Simulation summary

orthorhombic ordered TaSi₀.₅Ge₀.₅ (Cmmm); OFR2; volume 16.0 Å3/atom
SrCu2Te2 (I4/mmm), +1.2% uniaxial strain along [100]; rev-vdW-DF2; volume 25.0 Å3/atom